{"compound": "the reaction 2 NiCp2(g) + 3 SiH2Cl2(g) → Ni2Si(s) + 4 CpH(g) + 2 SiCl2(g) + 2 HCl(g)", "method": "ωB97M(2) with measured sublimation enthalpies and rev-vdW-DF2's formation energy of the solid", "remark": "the same calculation in ωB97M-V missed its lab check", "reaction enthalpy ΔH at T = 298 K [eV]": 3.17}
{"compound": "wurtzite BeO", "space_group": "P63mc", "system": "P on O's site, charge -1, no free-carrier scattering, 1e20 defects/cm³, averaged over directions", "method": "r2SCAN + T-matrix and Boltzmann transport", "remark": "this method missed its lab check on dopants that give free carriers; the defect's scattering is probably a little low; the change in the bonds probably reaches beyond the atoms calculated", "κ_lat at room temperature with boundary scattering (L = 20 nm) [W/(m K)]": 41.5, "κ_lat at room temperature with boundary scattering (L = 100 nm) [W/(m K)]": 85.9, "κ_lat at room temperature with boundary scattering (L = 1000 nm) [W/(m K)]": 138}
{"compound": "interstitial Te inside the layer in free-standing monolayer 2H-MoTe2", "method": "HSE", "remark": "the same atoms are lower as another defect; such sites, shapes and spins missed their lab check", "M_tot (spin only, q = +2) [Bohr magnetons]": 0.0, "M_tot (spin only, q = +1) [Bohr magnetons]": 1}
{"compound": "Si(111), with one H on each top Si atom", "system": "etch step (*Si)2SiBr2 + Br2(g) → (*Si)SiBr3 + *SiBr (Br2 breaking the Si-Si back bond; once the site has reacted with 1 HBr), 1.15 nm² cell", "method": "rev-vdW-DF2//r2SCAN+rVV10", "remark": "not checked against measurements; a ligand bridges two atoms, which the equation doesn't show; other bonds change too", "energy change from the separated reactants to the product [eV]": 0.11}
{"compound": "SiMe3(NMe2) adsorbed on bare TiN(100)", "system": "coverage 0.86 per nm², intact", "method": "rev-vdW-DF2", "remark": "the same calculation in r2SCAN+rVV10 missed its lab check", "adsorption energy, defined as E(adsorbate/surface) − E(surface) − E(free adsorbate) [eV]": -0.98}
{"compound": "Ti-doped Pbcn HfO2 (6.25 cat.% Ti)", "system": "clamped to the polar phase's (111) plane at +1% biaxial strain, in its own lowest orientation, one quasi-random Hf30Ti2O64 cell", "method": "r²SCAN", "remark": "not checked against measurements", "energy relative to the polar orthorhombic Pca2_1 film [meV per formula unit]": 22.4}
{"compound": "surface reaction CCCO_ads → C2_ads + CO_ads over Ru(10-15)", "method": "rev-vdW-DF2", "remark": "this method missed its lab check", "E_a from the adsorbed reactant [eV]": 0.24}
{"compound": "chlorinated monoclinic HfO2(-111), with 2.3 terminal Cl and 6.9 bridging Cl per nm²", "system": "recoil ejection of Cl from the surface, kick along the outward normal to the Cl atom, which has 1 Cl-Hf bond to the surface and is outermost, 1.31 nm² cell at 0 K", "method": "PBEsol on r2SCAN geometries", "remark": "not checked against measurements", "unrelaxed binding energy of Cl (cost of removal as a neutral atom, all atoms fixed) [eV]": 5.28}
{"compound": "amorphous SiO2 with 4.1 OH per nm²", "system": "reaction O-H* + O-AlCl2* → (O)2AlCl* + HCl (later ligand exchange; following O-H* + AlCl3 → O-AlCl2* + HCl; the grafted Al is bonded to one O and one OH of the surface), 1.45 nm² cell", "method": "HSE06-D3(BJ)//r2SCAN+rVV10", "remark": "not checked against measurements; one patch of a glass that a learned potential made", "reaction energy to the separated products at the best site found [eV]": 1.52}
{"compound": "IrBaP", "space_group": "P213", "system": "r2SCAN structure", "method": "LAK + Boltzmann transport with a constant mean free path", "remark": "the same calculation in r2SCAN missed its lab check", "1/(e·abs(mean R_H)) at 295 K [×10²² cm⁻³]": 0.651, "ratio of Hall mobility to mean free path (in nm) at 295 K [cm²/(V s)]": 2.51}
{"compound": "corundum (alumina)", "system": "aluminum-site erbium (ErAl), neutral, 1e20 defects/cm³", "method": "r2SCAN + T-matrix and Boltzmann transport", "remark": "this method missed its lab check", "average phonon-defect relaxation rate 1/τ at 2 THz, force-constant change only [ns⁻¹]": 0.51, "average phonon-defect relaxation rate 1/τ at 3 THz, force-constant change only [ns⁻¹]": 3.1, "average phonon-defect relaxation rate 1/τ at 4 THz, force-constant change only [ns⁻¹]": 13, "average phonon-defect relaxation rate 1/τ at 6 THz, force-constant change only [ns⁻¹]": 140, "average phonon-defect relaxation rate 1/τ at 8 THz, force-constant change only [ns⁻¹]": 120, "average phonon-defect relaxation rate 1/τ at 12 THz, force-constant change only [ns⁻¹]": 140}
{"compound": "C_O in orthorhombic Hf0.5Zr0.5O2 between TiN(111) electrodes with 5.6 extra O per nm²", "system": "6.7 Å from the electrode's outer plane at interface 1, in the orthorhombic Hf0.5Zr0.5O2, at a site bonded to 2 Hf + 1 Zr, 6.3×10¹³ per cm²", "method": "HSE", "remark": "one site in one model; run without spin", "q at E_F of the electrode [e]": -2, "Bader electrons gained by the electrode from the defect": -0.88, "d(C–Zr), shortest bond of the C atom [Å]": 2.06, "net Bader charge of the C atom [e]": -1.86}